Computed values

Formula, Case, Method, Remark, NQCC C_Q for ¹⁷O [MHz], EFG tensor asymmetry
amorphous InGaZnO4 quenched at 3 K/ps, "O atom (bonded to 2 In and 2 Ga; 1.99 Å from the defect) at an O vacancy holding two H (charge +2; as one H on metal and a hydroxyl; the missing O was bonded to 3 Ga; nearest metals Ga at 1.6 Å, Ga at 2.1 Å, Ga at 2.7 Å, Ga at 2.9 Å and In at 3.4 Å)", DFT (r2SCAN), such values missed their lab check; a learned potential made the glass; includes a lasting rearrangement of the glass, -2.01, 0.35